Calculated properties

With PET-OMat-S (machine-learned potential), we obtain for ZnGaInO₄ (R3m, rhombohedral) (uniaxial strain ε = -3% along [112̄0]) a mean atomic volume of 12 Å^3/atom.
Calculations on Au₃W (Pmmm, orthorhombic) with PET-OMAD-S (machine-learned potential) yield a mean atomic volume of 16 Å^3/atom.